Computed values

Ga₂LaSr (P2₁/m), (010) surface, 6.5 Å film by HSE12s (remark: doubtful: it includes the strain energy of another functional's geometry) -> surface formation energy 0.83 J/m²